Computed values

HISS run on monoclinic hafnium(IV) oxide, carbon replacing oxygen, 4-fold Hf-coordinated O site, mean distance 2.20 Å, total magnetic moment 1 μB for q = +1 and 0 μB for q = 0, metastable configuration for q = +1 (remark: one charge is never the lowest (negative U)) finished: ΔQ (+1/0) = 2.94 amu^½ Å, maximum atomic displacement between charge states +1 and 0 = 0.15 angstrom
r2SCAN+rVV10//rev-vdW-DF2 run on reaction Ru(C2H5)Cp(CO)2* + O* → Ru(C2H5)Cp(CO)* + CO2* on Ru(10-15) (remark: this method puts whole depositions too far uphill) finished: reaction energy for separately adsorbed reactants and products = -0.88 eV